DFT results

Nb2TiC3(010) slab (space group C2/m), t_film = 14.0 Å by SCAN+rVV10 -> DOS within ~0.2 eV of E_F 0.343 states/eV per atom
Ca2LaAg2Ge2 (space group R-3m), (11-20) surface, 6.8 Å film by r²SCAN+SOC -> DOS within ~0.2 eV of E_F 0.470 states/eV per atom
TaNbMnB4(010) slab (space group Imm2), t_film = 8.0 Å by DFT-r2SCAN -> DOS within ~0.2 eV of E_F 0.373 states/eV per atom, spin polarisation near the Fermi level 11.47 %, maximum spin magnetic moment on a single atom 3.809 μ_B
Au2Al(010) slab (space group Cmc21), t_film = 8.9 Å by DFT-HSE06 -> DOS within ~0.2 eV of E_F 0.311 states/eV per atom
CaYIr2Ga (space group Imm2) by DFT-PBEsol -> DOS within ~0.2 eV of E_F 0.537 states/eV per atom, arithmetic mean of the Voigt and Reuss shear moduli 45.45 GPa, modulus of elasticity (Hill average) 120.9 GPa, Hill-averaged Poisson ratio 0.330, longitudinal wave velocity of the polycrystalline aggregate 4.271 km s⁻¹, polycrystalline transverse sound velocity 2.152 km s⁻¹
Zr4FeAg, thin (110)-oriented layer, around 9 Å in thickness by DFT-r2SCAN -> DOS within ~0.2 eV of E_F 0.926 states/eV per atom
CaFeSn3(100) slab (space group I4mm), t_film = 9.4 Å by DFT-PBEsol -> DOS within ~0.2 eV of E_F 0.750 states/eV per atom, spin polarisation near the Fermi level -35.39 %
La6AlTe2 (space group P-62m) by HISS -> DOS within ~0.2 eV of E_F 1.075 states/eV per atom